HSE06 predicts that the point defect Mg_Sc in Cu5Sc [F-43m, No. 216] (12.5% Mg doping) has a DOS within ~0.4 eV of EF of 0.416 states/eV per atom. optB88-vdW gives A15 Cr3Rh [Pm-3n, No. 223] a DOS within ~0.4 eV of EF of 1.482 states/eV per atom. PBEsol gives a neutral vanadium-on-Ag antisite in AgPdS4V2 [P-3m1, No. 164] (32 atoms/cell) a DOS within ~0.4 eV of EF of 0.508 states/eV per atom, a spin polarisation of the electronic states near the Fermi level of 17.88 %, a total magnetic moment per cell of 3.512 Bohr magnetons and a largest on-site spin moment of 2.566 Bohr magnetons. HSE06+D3(BJ) predicts that S4Sn2Te2Ti [Cm, No. 8] has a DOS within ~0.4 eV of EF of 0.160 states/eV per atom. PBEsol predicts that the point defect Pb_Al (site 2 of 4) in Al4Pt2TiW [Pmm2, No. 25] (1 out of 16) has a DOS within ~0.4 eV of EF of 0.568 states/eV per atom. PBEsol gives the neutral point defect V_Fe (site 1 of 3) in Fe9Hf2Sc [R-3m, No. 166] (36 atoms/cell) (remark: doubtful: it relaxed to a cell whose proportions differ from the given one's by over 8%) a DOS within ~0.4 eV of EF of 1.092 states/eV per atom, a spin polarisation of the electronic states near the Fermi level of -6.59 %, a total magnetic moment per cell of 35.2 Bohr magnetons and a largest on-site spin moment of 1.809 Bohr magnetons. PBEsol predicts that Ni substituting for Al in ZrPt3Al2 [P63/mmc] (1 in 12) has a DOS within ~0.4 eV of EF of 0.420 states/eV per atom. AM05 gives the point defect As_Se in PdSe [P42/mmc, No. 131] (12.5% As doping) a DOS within ~0.4 eV of EF of 0.590 states/eV per atom. HISS gives the neutral point defect V_Si (8-fold site) in BaPd6Si4 [P-6m2, No. 187] (33 atoms/cell) a DOS within ~0.4 eV of EF of 0.290 states/eV per atom. r2SCAN+SOC predicts that the point defect Y_Yb in Cu4PdYb [F-43m, No. 216] (1 out of 4) (remark: doubtful: the average over energy may be far from the value at the Fermi level itself, and can even change the other way) has a DOS within ~0.4 eV of EF of 1.481 states/eV per atom. r2SCAN+SOC gives Cu9SbAs2S12 [I-42m] a DOS within ~0.4 eV of EF of 0.206 states/eV per atom. vdW-DF3-opt1 gives the point defect Ge_Al in MgCu2-type Al2La (1 out of 16) a DOS within ~0.4 eV of EF of 0.603 states/eV per atom. r2SCAN gives the neutral point defect C_i in Ag12AlZn3 [P4/mmm, No. 123] (32 atoms/cell) a DOS within ~0.4 eV of EF of 0.263 states/eV per atom. r2SCAN predicts that the point defect Ru_Fe in CrFePt6 [P4/mmm, No. 123] (1 out of 4) has a DOS within ~0.4 eV of EF of 0.969 states/eV per atom, a spin polarisation of the electronic states near the Fermi level of 28.29 %, a total magnetic moment per cell of 32.07 Bohr magnetons and a largest on-site spin moment of 3.550 Bohr magnetons. HSE06 gives the point defect Br_F in a sheet of FTi (1 out of 18) a DOS within ~0.4 eV of EF of 0.269 states/eV per atom. r2SCAN gives the point defect Sb_Si in Fe2Si [P-3m1, No. 164] (25% Sb doping) a DOS within ~0.4 eV of EF of 0.629 states/eV per atom, a spin polarisation of the electronic states near the Fermi level of -42.13 %, a total magnetic moment per cell of 16.89 Bohr magnetons and a largest on-site spin moment of 2.826 Bohr magnetons. HSE06+D3(BJ) gives Hf3S2Te4 [P3m1, No. 156] (remark: doubtful) a DOS within ~0.4 eV of EF of 0.114 states/eV per atom. SCAN+rVV10 predicts that the point defect Mn_Pt in NiAs-type PtSn (25% Mn doping) has a DOS within ~0.4 eV of EF of 0.360 states/eV per atom, a spin polarisation of the electronic states near the Fermi level of -1.38 %, a total magnetic moment per cell of 3.429 Bohr magnetons and a largest on-site spin moment of 3.615 Bohr magnetons. r2SCAN+rVV10 gives the neutral point defect V_Co (site 2 of 3) in Al7Co3Ni4 [Pm, No. 6] (28 atoms/cell) a DOS within ~0.4 eV of EF of 0.491 states/eV per atom. MS0 predicts that the neutral point defect B_i in BLa2Pd6 [P-3m1, No. 164] (27 atoms/cell) has a DOS within ~0.4 eV of EF of 0.277 states/eV per atom. v2-sregTM gives the point defect S_B in B3Mo [R-3m, No. 166] (1 out of 24) a DOS within ~0.4 eV of EF of 0.245 states/eV per atom. r2SCAN+D3(BJ)-ATM+SOC predicts that Al9Pd2Sr3 [Immm, No. 71] has a DOS within ~0.4 eV of EF of 0.363 states/eV per atom. r2SCAN predicts that a neutral Y interstitial in YPt3P [Pm] (30-atom cell) has a DOS within ~0.4 eV of EF of 0.374 states/eV per atom. mBEEF gives the neutral point defect V_Rh (11-fold site) in Ga4Rh3 [R-3m, No. 166] (28 atoms/cell) a DOS within ~0.4 eV of EF of 0.387 states/eV per atom.